First-principles data

Formula & Symmetry & System & Method & Remark & Result & observed \\
\hline
C1 Ge3 Si4 & No. 115 & - & AM05 & - & mean atomic volume 18.2 Å³ per atom & - \\
Al2BP3 & P3m1 & +2% uniaxial strain along [0001] & r²SCAN & - & average transverse strain -0.426 % & - \\
stannite Cu2HgSnTe4 & - & - & HSE & - & computed min. direct gap 0.368 eV & - \\
Si11 Sn1 & No. 25 & - & DFT-LDA & doubtful: the gap is so narrow that the bands may be crossed or inverted & computed VBM–CBM gap 0.07 eV & - \\
In1 Pd3 & No. 59 & - & HSE & - & wavenumber of the lowest-lying optical phonon at the Brillouin zone centre (negative if imaginary) 60.84 cm^-1 & - \\
F6 Na1 Rb2 Tl1 & No. 148 & ε_biax = -0.75% in the (0001) plane & DD-r2SCANH & - & computed VBM–CBM gap 8.99 eV & - \\
C5 Si4 Ti1 & No. 82 & - & HSE & - & computed min. direct gap 2.777 eV & - \\
Al1 Ni1 P1 & No. 216 & - & r²SCAN & - & mean atomic volume 13.4 Å³ per atom & - \\
Ag3 P2 Pt3 Y2 & No. 42 & - & GGA-PBEsol & - & E_form -0.65 eV atom⁻¹ & - \\
Ba2 Br5 Cl1 In1 Tl1 & No. 1 & - & MACE-MPA-0 (machine-learned potential) & - & G_Hill 3.55 GPa; Young's modulus E in the Hill approximation 9.83 GPa; polycrystalline Poisson's ratio ν (Hill average) 0.385; longitudinal wave speed cL in a polycrystal 2.209 km s⁻¹; vt (polycrystal) 0.957 km s⁻¹; Debye characteristic temperature from elastic data 91.13 K & - \\
ilmenite-type ZnGeO3 & R-3 & +2.4% biaxial strain in the (0001) plane & rigid-ion Morse (force field) & - & mean atomic volume 10.1 Å³ per atom & - \\
epsilon-tantalum nitride & No. 189 & external pressure of 2 GPa & GGA-PBEsol & - & computed VBM–CBM gap 0.00 eV & TaN (ε, hexagonal, P-62m) at ambient pressure: band gap = 0 eV (a metal, no gap) \\
Mg1 Pb1 Se2 Te2 Zn2 & No. 8 & - & PET-OMat-S (machine-learned potential) & - & G_Hill 12.81 GPa; Young's modulus E in the Hill approximation 33.85 GPa; polycrystalline Poisson's ratio ν (Hill average) 0.321; longitudinal wave speed cL in a polycrystal 2.913 km s⁻¹; vt (polycrystal) 1.496 km s⁻¹; Debye characteristic temperature from elastic data 164.1 K & - \\
As2 In7 P2 Sb3 & No. 160 & -1.2% strain applied along the [0001] axis & HSE & - & energy relative to the unstrained structure 1.285 meV/atom; longitudinal stress in uniaxial tension (+) or compression (−) -1.140 GPa & - \\
H1 K1 Na1 P1 & No. 156 & - & PBEsol on HSE06 bands + SOC & - & 300 K electron mobility averaged over x, y and z 60.33 cm² V⁻¹ s⁻¹; μe in the basal plane at room temperature 75.36 cm² V⁻¹ s⁻¹; c-axis electron mobility at room temperature 30.26 cm² V⁻¹ s⁻¹ & - \\
ordered Cs0.8K0.2F & No. 79 & - & DD-PBE0 & - & computed VBM–CBM gap 10.17 eV & - \\
C2 Hf2 N1 Zr1 & No. 107 & - & HISS+SOC & - & computed VBM–CBM gap 0.00 eV & - \\
Rb2BaMgSb2 & P-4m2 & - & HSE & - & computed min. direct gap 1.360 eV & - \\
F2 H1 K1 & No. 194 & - & HISS & - & computed min. direct gap 9.762 eV & - \\
In1 Ir3 V2 & No. 123 & - & GGA-PBEsol & - & mean atomic volume 14.5 Å³ per atom & - \\
Ru1 Ti2 Zr1 & No. 123 & - & TM & - & electronic DOS in a window of about ±0.2 eV centered on the Fermi energy 0.990 states/eV per atom; Fermi-surface average of vF 3.144 10⁵ m/s & - \\
Hf2 Ru1 W1 & No. 123 & - & WC & - & electronic DOS in a window of about ±0.2 eV centered on the Fermi energy 0.780 states/eV per atom; Fermi-surface average of vF 5.365 10⁵ m/s & - \\
I6 Mg1 Pb2 & No. 12 & -1.5% strain applied along the [010] axis & rVV10 & without LO-TO splitting & maximum zone-center phonon frequency (no LO-TO splitting) 194 cm^-1 & - \\
Bi2 Ni1 Pd8 Pt1 & No. 12 & external pressure of 6 GPa & GGA-PBEsol & - & wavenumber of the lowest-lying optical phonon at the Brillouin zone centre (negative if imaginary) 77.25 cm^-1 & - \\